With DFT-PBE, we obtain for MnFe2CoB2 (Cm) a D(E) averaged from about 0.2 eV below to about 0.2 eV above EF of 0.736 states/eV per atom, a spin polarization ratio near the Fermi energy of -11.69 % and a highest spin magnetic moment among all atomic sites of 1.908 μB. With DFT (r2SCAN), we obtain for CSi7 (#215) a Poisson's ratio (Voigt–Reuss–Hill average) of 0.206, an empirically predicted hardness HV of 12.50 GPa, a longitudinal sound velocity vl (polycrystalline) of 9.448 km s⁻¹, a polycrystalline shear wave velocity of 5.746 km s⁻¹ and a Debye temperature from elastic constants of 731.2 K. Calculations on hcp Ag (P63/mmc) (-1% biaxial strain in the (0001) plane) with SCC-DFTB (tight binding) yield a lowest q = 0 optical phonon frequency ν_opt (minus sign if imaginary) of 38.78 cm⁻¹. With DFT (LDA), we obtain for NiO2 (R-3m) (+2.4% biaxial strain in the (0001) plane, other dimensions held) a harmonic mean of the directional hole effective masses of 3.512 m₀, an E_strain of 15.35 meV atom⁻¹ and an average in-plane stress (tensile positive) of 9.665 GPa. Calculations on MgSiSb2 (R3m) with DFT-PBE yield a D(E) averaged from about 0.2 eV below to about 0.2 eV above EF of 0.347 states/eV per atom and a ⟨vF⟩ of 3.416 10⁵ m/s. Calculations on LaNiLi (#189) ([0001] axis strained uniaxially by -2.4%) with DFT (r2SCAN) yield a computed Eg of 0.0 eV. Calculations on WMoO6 (#99) with DFT-PBE yield a V/N of 14 Å3/atom. Calculations on wurtzite CdTe with DFT-PBEsol yield an E_form of -0.4 eV atom⁻¹. When CdTe (F-43m) is measured, the formation enthalpy is -102.6 kJ/mol (298 K). With DFT (r2SCAN), we obtain for Zr2TiPdSi4 (#6) a distance from silicon to the closest atom in its first coordination shell of 2.495 Å and a d_max from Si to its first coordination shell of 3.380 Å. Calculations on Al2B3N5 (#5) with DFT (LDA) yield a V/N of 7 Å3/atom. With DFT-PBEsol, we obtain for InAg3O2 (Cmce) (-1.5% biaxial strain in the (100) plane) a lattice parameter a of 6.488 Å, a b-axis length of 7.648 Å, a unit cell dimension c of 8.977 Å, a density of 7.014 g/cm3, a mean distance to the closest neighbouring atom of 2.083 Å and a distance from silver to the closest atom in its first coordination shell of 2.040 Å. Calculations on KScO2 (R-3m) with GW (G0W0 from PBE) yield a computed minimum direct band gap of 6.091 eV. Calculations on NbWS2Te2 (#156) ([11-20] axis strained uniaxially by +1.5%) with PBE+D3(BJ) yield a lattice parameter a of 3.391 Å, a unit cell dimension c of 12.83 Å, a density of 7.681 g/cm3, a mean distance to the closest neighbouring atom of 2.539 Å, a distance from tellurium to the closest atom in its first coordination shell of 2.719 Å and a d_max from Te to its first coordination shell of 2.787 Å. Calculations on a 2D slab of Hf2TeSeS2 with WC yield an electron affinity of 4.9 eV. With DFT-PBEsol, we obtain for PbSn (#13) a V/N of 29 Å3/atom. With DFT (LDA), we obtain for CsBiO3 (#221) a V/N of 16 Å3/atom. Calculations on Sn5S3Se7 (#156) with optB88-vdW yield a V/N of 26 Å3/atom. With DFT-PBE, we obtain for In3GaP4 (#8) (+0.5% biaxial strain parallel to (100)) a d_max from In to its first coordination shell of 2.610 Å and a (100) out-of-plane strain of -0.235 %. With WC, we obtain for Co5Ni (#10) a D(E) averaged from about 0.2 eV below to about 0.2 eV above EF of 1.084 states/eV per atom, a spin polarization ratio near the Fermi energy of -71.51 % and a highest spin magnetic moment among all atomic sites of 1.699 μB. Calculations on Fe2Pt3Ni3 (#99) (-2% biaxial strain parallel to (001)) with PET-OMat-S (machine-learned potential) yield a V/N of 13 Å3/atom. Calculations on Sr2HfRuO6 (#12) (-0.5% biaxial strain parallel to (100)) with DFT-PBEsol yield a d_max from O to its first coordination shell of 2.050 Å and a (100) out-of-plane strain of 0.254 %. With MACE-MPA-0 (machine-learned potential), we obtain for CdZnTi2O6 (#146) a V/N of 11 Å3/atom. With DFT (r2SCAN), we obtain for ZrS2 (Pca21) (+1.5% uniaxial strain along [100]) a V/N of 20 Å3/atom. With DFT (LDA), we obtain for fluorite-type NiSi2 (under biaxial strain of -2.4% in the (110) plane, other dimensions fixed) a D(E) averaged from about 0.2 eV below to about 0.2 eV above EF of 0.286 states/eV per atom, a ⟨vF⟩ of 6.191 10⁵ m/s and an E_strain of 19.46 meV atom⁻¹. With DFT (r2SCAN), we obtain for TaSiC2 (#160) ([1-100] axis strained uniaxially by -1.6%) a V/N of 12 Å3/atom. Calculations on Pb4SSe2Te (Pm) with rev-vdW-DF2 yield a computed minimum direct band gap of 0.146 eV. With DFT-PBE, we obtain for Y4AlN5 (#12) a density of 5.512 g/cm3, a mean distance to the closest neighbouring atom of 2.333 Å, a lattice parameter a of 11.17 Å, a b-axis length of 3.372 Å, a unit cell dimension c of 8.266 Å and a conventional-cell β of 118.9 °. Calculations on Co2NiSi6 (I4/mmm) with LAK yield a D(E) averaged from about 0.2 eV below to about 0.2 eV above EF of 0.232 states/eV per atom. With DFT-PBEsol, we obtain for Sr2HfTiO6 (P4/mmm) a V/N of 13 Å3/atom. With WC, we obtain for Ba2BiNbO6 (P4/mmm) a D(E) averaged from about 0.2 eV below to about 0.2 eV above EF of 0.127 states/eV per atom. Calculations on rock-salt LiCl (Fm-3m) (-1% biaxial strain in the (001) plane) with HSE06@PBE yield a computed minimum direct band gap of 7.829 eV. In experiments on unstrained LiCl (NaCl structure, Fm-3m), the band gap is 9.5 eV (approximate value). With DFT-PBE, we obtain for Al6NP5 (C222) a harmonic mean of the directional hole effective masses of 0.691 m₀.